Computed values

According to HSE06 hybrid DFT, an In atom occupying a Pd lattice site in tetragonal PdNiGe (P4/nmm) (25% In doping) has an electronic density of states near the Fermi level (within about 0.4 eV) of 0.341 states/eV per atom. According to r2SCAN+rVV10+SOC, Hf4TaNb3N8 (Pm) has an electronic density of states near the Fermi level (within about 0.4 eV) of 0.248 states/eV per atom. At the DFT (PBEsol) level, a neutral missing Ni atom (4-fold site) in tetragonal AgNi$_{5}$Te$_{8}$ (I$\bar{4}$m2) (calculated in a cell of 28 atoms) shows an electronic density of states near the Fermi level (within about 0.4 eV) of 0.608 states/eV per atom. At the r2SCAN meta-GGA level, Cu3Zn (I4/mmm) shows an electronic density of states near the Fermi level (within about 0.4 eV) of 0.265 states/eV per atom.